DFT results

PET-OMat-S (machine-learned potential) predicts that RbScTe2 [R-3m] (+0.5% uniaxial strain along [1-100]) has an energy difference ΔE with respect to the unstrained lattice of 0.107 meV atom⁻¹ and an axial stress under uniaxial loading (tensile positive) of 0.202 GPa.
r²SCAN+D4 predicts that tetragonal Li2CaOS [No. 123] has a volume of 14.4 Å³/atom.